Computed values

* BaPtSe3 in P63/mmc, (30-31) surface: r2SCAN+rVV10 surface energy 0.54 J/m²
* RuSi₃B₄C₃ in P3m1: r2SCAN meta-GGA (remark: the magnetic order is undecided) net moment 0.03 μB per atom
* Y₃MgAs₃Te in I4̄3m: r2SCAN meta-GGA energy of formation -1.57 eV per atom
* MgZnPtO4 in Imma, temperature: 300: Boltzmann equation in PET-MAD, on a structure that the potential relaxed and DFT didn't mean lattice thermal conductivity at 300 K by the Boltzmann equation in a learned potential 27.34 W/(m K), lattice thermal conductivity in its best direction at 300 K by the Boltzmann equation in a learned potential 37.11 W/(m K), lattice thermal conductivity in its worst direction at 300 K by the Boltzmann equation in a learned potential 20.98 W/(m K), ratio of the best direction's lattice thermal conductivity to the worst's at 300 K by the Boltzmann equation in a learned potential 1.77, mean lattice thermal conductivity with one isotope of each element at 300 K by the Boltzmann equation in a learned potential 27.99 W/(m K), mean width of the phonons, as a share of their frequency, at 300 K by the Boltzmann equation in a learned potential 1.00 %
* AgIn₅(0 0 1) surface in P4/mmm: r2SCAN meta-GGA surface energy 0.35 J/m²
* HfMoTc₂ in Fm3̄m: r2SCAN meta-GGA shear modulus 116 GPa, Young's modulus 300 GPa
* Sr₂LaAgHf₂Zr₂O₁₂ in P1: r2SCAN meta-GGA density 7.04 g/cm³, energy above competing phases 38 meV/atom, cohesive energy 6.84 eV/atom
* V₂NH in R3̄m, spin-orbit: if heavy: r2SCAN meta-GGA phonon-limited resistivity at 300 K along the best direction in r2SCAN, with any correction for spin-orbit coupling 19.33 μΩ cm, ratio of the highest to the lowest resistivity by direction in r2SCAN, with any correction for spin-orbit coupling 1.21, phonon-limited resistivity at 77 K by Ziman's formula in r2SCAN, with any correction for spin-orbit coupling 1.43 μΩ cm, rise of the phonon-limited resistivity with temperature at 300 K 0.452 % per K, Drude lifetime of the electrons at 300 K in r2SCAN, with any correction for spin-orbit coupling 11.9 fs, plasma energy in r2SCAN, with any correction for spin-orbit coupling 4.48 eV
* GaGe₆As in I4̄2m: r2SCAN meta-GGA energy of formation -0.03 eV per atom
* Ag2PdO3 in R3c: r2SCAN meta-GGA density 7.67 g/cm³, energy above competing phases 28 meV/atom, cohesive energy 3.36 eV/atom
* Cd2GaSbS2 in Cmc21, (010) surface: r2SCAN+rVV10 surface energy 0.49 J/m²
* ZnGeN2 in Pmc21, (010) surface: r2SCAN meta-GGA surface energy 1.25 J/m²